{"compound": "CaIrSn3(100) slab", "space_group": "I4mm, no. 107", "system": "7.1 Å film", "method": "r2SCAN", "mean distance to the nearest neighbour [Å]": 2.743, "shortest distance between two atoms [Å]": 2.544}
{"compound": "HfZr3N2(010) slab", "space_group": "Amm2, no. 38", "system": "3.8 Å film", "method": "LDA", "remark": "doubtful: it includes the strain energy of another functional's geometry", "surface energy [J/m2]": 2.48}